Q: What does revPBE give for tetragonal InBi (space group No. 129)?
A: The DOS near E_F (about ±0.2 eV) is 0.297 states/eV per atom and the ⟨v_F⟩ is 6.402 10⁵ m/s.

Task: estimate the PBE result for tetragonal TiMo2 (space group No. 139).
Answer: DOS near E_F (about ±0.2 eV) 0.807 states/eV per atom and ⟨v_F⟩ 4.756 10⁵ m/s

Q: What does r2SCAN give for WC-type NbN (space group No. 187) (biaxially strained by +2.4% in the (10-10) plane)?
A: The DOS near E_F (about ±0.2 eV) is 0.068 states/eV per atom.

Task: estimate the r2SCAN result for tetragonal ZrTi3NbN5 (space group No. 107) (biaxially strained by +1.2% in the (001) plane).
Answer: DOS near E_F (about ±0.2 eV) 0.398 states/eV per atom, strain energy per atom 5.886 meV/atom and mean in-plane normal stress in the tension-positive convention 7.558 GPa

Q: What does r2SCAN give for monoclinic Hf2ZrTiSi4 (space group No. 6) (biaxially strained by +1.5% in the (001) plane)?
A: The DOS near E_F (about ±0.2 eV) is 0.250 states/eV per atom, the strain energy per atom is 6.488 meV/atom and the mean in-plane normal stress in the tension-positive convention is 4.174 GPa.

Q: What does revPBE give for CrV3O6 (space group R3)?
A: The DOS near E_F (about ±0.2 eV) is 1.272 states/eV per atom, the near-E_F spin polarization is 10.77 % and the highest spin moment of any atom is 1.220 Bohr magnetons.

Task: estimate the AM05 result for cubic Ag3Zn (space group No. 221) (at the lattice parameters of Pt3Zn).
Answer: DOS near E_F (about ±0.2 eV) 0.259 states/eV per atom and ⟨v_F⟩ 12.15 10⁵ m/s

Q: What does PBEsol give for cubic InBaH3 (space group No. 221)?
A: The DOS near E_F (about ±0.2 eV) is 0.396 states/eV per atom.